Simulation summary

[PET-MAD-S 1.6 (machine-learned potential)] BeCd2HgTe4 (Pm, #6): formation energy = -0.4 eV per atom